Hf<sub>2</sub>Nb<sub>2</sub>CN<sub>3</sub> (space group P4/mmm), neutral C vacancy (V<sub>C</sub>), 32-atom simulation cell
functional: v2-sregTM
average DOS within approximately ±0.4 eV of the Fermi level: 0.397 states/eV per atom

Ir2Rh (space group Immm), (001) surface, 8.1 Å film
functional: PBEsol
surface energy: 3.53 J m-2